Calculated properties

HfRhPb (Pnma) / r2SCAN+rVV10 / density of states within about 0.4 eV of the Fermi level: 0.521 states/eV per atom
Sb2AsTe (R-3m) / DFT (LDA) / density of states within about 0.4 eV of the Fermi level: 0.543 states/eV per atom
Ru6CoSi7 (P4/mmm) / BEEF-vdW / density of states within about 0.4 eV of the Fermi level: 0.265 states/eV per atom
Ru2ZnGa (I4/mmm) / DFT-r2SCAN / density of states within about 0.4 eV of the Fermi level: 0.900 states/eV per atom
Zn2Ni12CuAg (Cmmm), -2.25% biaxial strain in the (001) plane / DFT-r2SCAN / density of states within about 0.4 eV of the Fermi level: 0.951 states/eV per atom / spin polarisation near the Fermi level: -62.67 % / largest spin moment on one atom: 0.658 μB
CuCr2S4 (I41/amd), +2% biaxial strain in the (001) plane / DFT-PBEsol / density of states within about 0.4 eV of the Fermi level: 0.443 states/eV per atom / spin polarisation near the Fermi level: 80.28 % / largest spin moment on one atom: 2.651 μB / energy relative to the unstrained cell: 5.864 meV/atom / mean in-plane stress, positive in tension: 2.954 GPa
HfZrTi2As2 (Cmcm) / AM05 / density of states within about 0.4 eV of the Fermi level: 0.591 states/eV per atom
TaW3S5Te3 (Pm) / MS-B86bl / density of states within about 0.4 eV of the Fermi level: 0.357 states/eV per atom
Ta5Ga6 (Cmmm), under 10 GPa pressure / WC / density of states within about 0.4 eV of the Fermi level: 0.415 states/eV per atom
Np2Te5 (P4_2/nmc), +1.5% uniaxial deformation along [110] / r2SCAN+SOC / density of states within about 0.4 eV of the Fermi level: 0.758 states/eV per atom / largest spin moment on one atom: 3.373 μB / largest orbital moment on one atom, in size: 1.487 μB
W3MoMn8 (P3m1) / DFT-PBEsol / density of states within about 0.4 eV of the Fermi level: 1.264 states/eV per atom
HfScCu2Si2 (P2_1/m), (100)-plane biaxial strain: +2.4%, cell clamped out of plane / SG4 / density of states within about 0.4 eV of the Fermi level: 0.453 states/eV per atom
TaCoIrAl5 (P2), ordered, space group Pmm2 / OFR2 / density of states within about 0.4 eV of the Fermi level: 0.479 states/eV per atom
LaScNb2Si2 (Ima2), at the lattice parameters of LuScNb2Si2 / HSEsol / density of states within about 0.4 eV of the Fermi level: 0.544 states/eV per atom
NbSi5CGe5 (P3m1) / rev-vdW-DF2 / density of states within about 0.4 eV of the Fermi level: 0.397 states/eV per atom
BaSr3Cd4Bi4S2 (Amm2), under 1.5 GPa pressure / optPBE-vdW (remark: doubtful) / density of states within about 0.4 eV of the Fermi level: 0.374 states/eV per atom
TaNb2MoS8 (Pmm2) / TM / density of states within about 0.4 eV of the Fermi level: 0.566 states/eV per atom
TaCoNiGa (P4/nmm) / DFT-HSE06 / density of states within about 0.4 eV of the Fermi level: 0.287 states/eV per atom / spin polarisation near the Fermi level: -25.68 % / largest spin moment on one atom: 1.607 μB
Fe13Ga3 (Amm2), under 5 GPa pressure / DFT-r2SCAN / density of states within about 0.4 eV of the Fermi level: 0.510 states/eV per atom / spin polarisation near the Fermi level: -35.04 % / largest spin moment on one atom: 2.699 μB
Sn2Se3Te (P-6m2), at the lattice parameters of Ti2Se3Te / DFT-r2SCAN / density of states within about 0.4 eV of the Fermi level: 0.405 states/eV per atom
ErTi3N4 (P63/mmc) / DFT-r2SCAN / density of states within about 0.4 eV of the Fermi level: 0.536 states/eV per atom / spin polarisation near the Fermi level: -32.53 % / largest spin moment on one atom: 2.854 μB
Cu5O8 (F-43m) / DFT-r2SCAN (remark: doubtful) / density of states within about 0.4 eV of the Fermi level: 0.495 states/eV per atom / spin polarisation near the Fermi level: 87.88 % / largest spin moment on one atom: 0.737 μB
Ge3Si2C (P3m1), at 6 GPa / DFT-PBEsol / density of states within about 0.4 eV of the Fermi level: 0.160 states/eV per atom
Ba2CoCuN2 (Pmmm) / DFT-r2SCAN / density of states within about 0.4 eV of the Fermi level: 0.424 states/eV per atom / spin polarisation near the Fermi level: -5.17 % / largest spin moment on one atom: 1.542 μB